First-principles data

Compound & Symmetry & System & Method & Remark & Result & observed \\
\hline
NaNCO & R3m & - & G0W0+BSE & - & ground-state direct-exciton binding energy 2.355 eV; E_X (lowest bright state) 5.993 eV; refractive index at λ = 589 nm from the Bethe–Salpeter equation 1.484 & refractive index 1.627 (F5_1 type, at 589 nm, along c) \\
delta-tripotassium hexafluoroaluminate & - & +2% biaxial strain in the (001) plane & G0W0+BSE & - & ground-state direct-exciton binding energy 1.774 eV; refractive index at λ = 589 nm from the Bethe–Salpeter equation 1.378 & unstrained K3AlF6 (I41/a): refractive index 1.377 (at 589 nm) \\
C2H8ClNOGe & P-1 & at 4.5 GPa & HSE06+BSE & - & ground-state direct-exciton binding energy 1.148 eV; E_X (lowest bright state) 4.686 eV; refractive index at λ = 589 nm from the Bethe–Salpeter equation 1.885 & - \\
TlAlW2O8 & P-3m1 & - & HSE06+BSE & - & ground-state direct-exciton binding energy 2.521 eV; E_X (lowest bright state) 4.234 eV; threshold energy for strong absorption (10 per micrometer) 5.048 eV; 589 nm reflectivity 9.091 %; n(589 nm) 1.863 & - \\
NaCuSe & Cmme & +2% biaxial strain in the (001) plane & HSE06+BSE & - & ground-state direct-exciton binding energy 0.497 eV; 589 nm reflectivity 19.92 %; n(589 nm) 2.612 & - \\
Ac2CrAlO6 & P4/mmm & - & HSE06+BSE & not the ground state & ground-state direct-exciton binding energy 2.381 eV & - \\
CsICl6 & R-3 & -3% biaxial strain in the (0001) plane & HSE06+BSE & - & ground-state direct-exciton binding energy 1.486 eV; E_X (lowest bright state) 2.268 eV; threshold energy for strong absorption (10 per micrometer) 2.254 eV & - \\
C3H3BrO2 & Cmc21 & - & HSE06+BSE & - & ground-state direct-exciton binding energy 2.299 eV; E_X (lowest bright state) 3.228 eV; threshold energy for strong absorption (10 per micrometer) 3.091 eV & - \\